cubic PbZrO3 by GGA-PBE (remark: doubtful) -> elastic stiffness c11 294.6 GPa, νH 0.286, longitudinal wave velocity of the polycrystalline aggregate 5.764 km/s [observed: C11 = 212.3 GPa (cubic perovskite, single crystal, paraelectric phase, about 151 K above the antiferroelectric transition, Brillouin light scattering)]
KScTi2O6 in P4/mmm by MACE-MPA-0 (machine-learned potential) -> elastic stiffness c11 288.0 GPa, elastic stiffness c12 127.8 GPa, elastic stiffness c13 101.1 GPa, elastic stiffness c33 401.4 GPa, elastic stiffness c44 -0.17 GPa
TaGe in F-43m by r²SCAN (remark: doubtful: the cell is unstable against strain in DFT) -> elastic stiffness c11 113.2 GPa, elastic stiffness c12 92.81 GPa, elastic stiffness c44 -7.47 GPa
Sc2O3 in R-3m by GGA-PBEsol (remark: doubtful: the cell is unstable against strain in DFT) -> elastic stiffness c11 69.38 GPa, elastic stiffness c12 14.64 GPa, elastic stiffness c13 -7.76 GPa, elastic stiffness c33 14.32 GPa, elastic stiffness c44 -7.40 GPa
TiGe in P63mc, on the lattice of SnGe by PET-MAD-S 1.6 (machine-learned potential) -> elastic stiffness c11 29.10 GPa, elastic stiffness c12 26.32 GPa, elastic stiffness c13 33.24 GPa, elastic stiffness c33 28.26 GPa, elastic stiffness c44 6.30 GPa
Sn2GeSiO8 in I-4 by rigid-ion Morse (force field) -> elastic stiffness c11 297.8 GPa, elastic stiffness c12 320.2 GPa, elastic stiffness c13 83.35 GPa, elastic stiffness c33 161.4 GPa, elastic stiffness c44 30.89 GPa
AsAlN2 in P3m1 by GGA-PBE (remark: doubtful: the cell is unstable against strain in DFT) -> elastic stiffness c11 244.8 GPa, elastic stiffness c12 107.5 GPa, elastic stiffness c13 11.85 GPa, elastic stiffness c33 22.15 GPa, elastic stiffness c44 -11.09 GPa
NaAg2BiS4 in I-42m by SevenNet-l3i5 (machine-learned potential) -> elastic stiffness c11 37.61 GPa, elastic stiffness c12 44.61 GPa, elastic stiffness c13 32.61 GPa, elastic stiffness c33 30.86 GPa, elastic stiffness c44 9.44 GPa